rutile tin dioxide in P42/mnm, Nb–Ga defect pair (Nb_Sn–Ga_Sn), charge +1, spin 1/2, about Cs symmetry, nucleus: Sn with 6 O at 2.05 to 2.09 Å, 4.72 Å from the atom with the most spin, mean of 2 alike
functional: DD-PBE0 on HSE06 geometries
remark: the isotropic part lacks core polarization
isotropic component of the tin-119 hyperfine tensor: 19.3 MHz
A_dip(¹¹⁹Sn) (A∥ = A_iso + 2A_dip): -1.11 MHz